According to HSE06 on r2SCAN geometries, an O atom (bonded to 2 In, 1 Ga and 1 Zn at 1.89 to 2.43 Å) in amorphous phase of InGaZnO4 (3 K/ps quench) (defect-free, melt-quenched sample 5) (remark: such values missed their lab check; a learned potential made the glass) has a ¹⁷O C_Q of 3.23 MHz.